{"compound": "bare Ru(0001)", "system": "band of the symmetric C-H stretch of CH3 bonded to Si (one mode per cell) at the reacting site after the step SiMe3* → SiMe2* + Me* (earlier: SiMe3(NMe2) dissociates at its bond to NMe2), 1.0 nm² cell", "method": "r2SCAN+rVV10", "remark": "not checked against measurements; the product may have lower forms", "infrared intensity per cell for polarization perpendicular to the surface [km/mol]": 6.9}
{"compound": "a-SiO2 surface at a coverage of 4.1 OH/nm²", "system": "band of the symmetric C-H stretch of CH3 bonded to Si (2 modes per cell) at the reacting site after the step O-H* + SiMe3(OEt) → O-SiMe2(OEt)* + CH4, in-plane cell area of 1.5 nm²", "method": "r2SCAN+rVV10", "remark": "such values missed their lab check in r2SCAN+rVV10; one small patch, and a learned potential made the glass; the product may have lower forms", "harmonic vibrational frequency of the band's lowest mode [cm⁻¹]": 3024, "harmonic wave number of the uppermost mode in the band [cm⁻¹]": 3029}
{"compound": "amorphous ternary oxide containing gallium and zinc in a mole ratio of 2 to 1", "system": "O atom (neighbours Ga at 1.97 Å (which has 4 O), Zn at 1.97 Å (4 O), Zn at 2.10 Å (4 O), Zn at 2.11 Å (4 O); 3.89 Å from the defect) at an O vacancy (charge 0; the missing O was bonded to 3 Ga; nearest metals Ga at 1.6 Å, Ga at 1.7 Å, Zn at 3.4 Å, Zn at 3.4 Å and Ga at 3.5 Å)", "method": "LAK with a full core hole on r2SCAN geometries", "remark": "such values missed their lab check; a learned potential made the glass; includes a lasting rearrangement of the glass", "chemical shift of the O K absorption edge onset vs. the same atom with the defect absent [eV]": -0.08, "O K-edge XAS centroid shift vs. the same atom in the defect-free structure [eV]": -0.34}
{"compound": "precursor complex in the gas-phase ligand metathesis of Ti(C2H5)2F2 with Zn(C2H5)2 giving Ti(C2H5)3F and Zn(C2H5)F", "system": "singlet state", "method": "ωB97M-V//ωB97X-D3(BJ)", "remark": "not checked against measurements", "298 K enthalpy referenced to the isolated reactants [kJ mol⁻¹]": -21.6}
{"compound": "bixbyite In2O3", "space_group": "Ia-3", "system": "Mo on In's site, charge +1, spin 1, on the In site with 6 O at a mean 2.19 Å, about C2 symmetry, nucleus: In with 6 O at 2.12 to 2.30 Å, 3.39 Å from the atom with the most spin, mean of 2 alike", "method": "hybrid DFT (HSE06)", "¹¹⁵In nuclear quadrupole coupling constant [MHz]": -91.3, "asymmetry parameter of the electric-field-gradient (EFG) tensor": 0.66, "Voronoi atomic spin population ρ [electrons]": 0.006, "s-projected spin magnetization within the atom's PAW sphere [electrons]": 0.005, "local p-channel spin population (PAW-sphere projection) [electrons]": 0.002}
{"compound": "interstitial H near the amorphous Al2O3/β-Ga2O3(-201) interface", "system": "4.7 Å from interface 1 in a-Al2O3, bonded to 1 O for q = +1 and to 2 Al for q = -1", "method": "hybrid DFT (HSE06)", "remark": "one site in one model; one charge is only metastable; its depth differs with its charge; this method missed its lab check", "(+1/0) charge-state transition level above the valence-band edge of β-Ga2O3 [eV]": 6.78, "transition level below conduction band of β-Ga2O3 (+1/0) [eV]": -2.58, "defect level (+1/0) above EV of a-Al2O3 [eV]": 6.10, "thermodynamic transition level (+1/0), energy below the conduction band minimum of amorphous Al2O3 [eV]": -0.66}
{"compound": "anatase titanium(IV) oxide", "space_group": "No. 141", "system": "Sc replacing Ti, overall spin moment 1 μB when the defect charge is 0, 0 μB when it is -1", "method": "hybrid DFT (HSE06)", "remark": "the same atoms are lower as another defect; the host also self-traps holes; from an extrapolated curve; such barriers missed their lab check, and real ones can be far lower", "Eb,p (classical, CC diagram, q = -1 before capture) [eV]": 0.04, "Marcus activation energy for hole capture by the defect in charge state -1 [eV]": 0.06}
{"compound": "bare Mo(110)", "system": "C atom (in C14H20HfO; bonded to 3 C, and to Mo of the surface) of reacted Hf(MeCp)2Me(OMe) (rearranged), coverage 0.65 per nm²", "method": "PBEsol ΔSCF on r2SCAN+rVV10 geometries", "remark": "its lab check passed, but had no case like this; other products may be lower", "EB(C 1s) (EF = 0, calibrated to one experimental line) [eV]": 284.12}
{"compound": "surface reaction PO(ads) → O(ads) + P(ads) on Rh(100)", "method": "r2SCAN+rVV10//rev-vdW-DF2", "remark": "not checked against measurements", "ΔE of reaction with adsorbates at infinite separation [eV]": -0.08}
{"compound": "amorphous Ga-Zn oxide (Ga:Zn = 1:2)", "system": "Zn atom (neighbours O at 1.87, 1.88 and 1.99 Å; nearest metal Zn at 2.84 Å; 2.83 Å from the defect) at an O vacancy (charge +2; the missing O was bonded to 2 Ga and 1 Zn; nearest metals Zn at 2.8 Å, Ga at 2.9 Å, Ga at 3.0 Å, Zn at 3.0 Å and Ga at 3.3 Å)", "method": "HSE06 ΔSCF on r2SCAN geometries", "remark": "not checked against measurements; a learned potential made the glass; includes a lasting rearrangement of the glass; without the cell's charged background, about 0.2 eV higher per unit of positive charge", "XPS chemical shift ΔEb of the Zn 2p level relative to its mean in the defect-free film [eV]": 0.76}
{"compound": "Σ = 5 (310) symmetric tilt boundary about [001] in fcc copper decorated with substitutional phosphorus", "system": "GB coverage: 1 P/(0.20 nm²), loading: tension along the GB normal, T: 0 K, lateral lattice: fixed, bicrystal: 40 sites, min. width: 3.6 Å, GB spacing: 12 Å, strain reference: clean bicrystal length", "method": "DFT (r2SCAN)", "d(Cu–Cu) of the most-stretched pair at ε = 0% [Å]": 2.81, "largest void radius at 0% strain (measured to the nearest nucleus) [Å]": 2.1}
{"compound": "A-type lanthanum sesquioxide", "system": "Sr replacing La complexed with H in an interstitial position, charge state 0", "method": "DFT (r2SCAN)", "remark": "such values missed their lab check", "initial-state O 1s core-level binding-energy shift relative to the perfect crystal (single atom 1.9 Å from the defect center, lower value of the 2 inequivalent sites at that distance) [eV]": -0.03, "O 1s BE(defective) − BE(pristine), initial state only, single atom, higher-valued of 2 kinds of site at 1.9 Å from the defect centre [eV]": 1.78, "ΔEB(O 1s) w.r.t. perfect bulk (initial-state approx., 1 atom, 2.4 Å from defect center) [eV]": -0.17, "ΔEB(O 1s) w.r.t. perfect bulk (initial-state approx., 1 atom, 3.0 Å from defect center) [eV]": -0.08, "ΔEB(O 1s) w.r.t. perfect bulk (initial-state approx., 1 atom, 3.1 Å from defect center) [eV]": -0.14, "ΔEB(O 1s) w.r.t. perfect bulk (initial-state approx., 1 atom, 3.3 Å from defect center) [eV]": -0.07}